DFT results

DFT-r2SCAN predicts that ZnMg2O3 in Immm (remark: or more) has a smallest vertical gap to the next band up among states near the conduction band edge of 5.00 eV and a splitting between the lowest and next conduction bands at the conduction band minimum of 5.00 eV.

DFT-r2SCAN predicts that In4Rh5Sc in C2/m has a density of 10.30 g/cm3, a formation energy ΔEcp relative to the most competing phases of 2 meV atom⁻¹, an atomization energy per atom of 4.75 eV per atom and an electronic DOS g(EF) of 0.45 per eV per atom.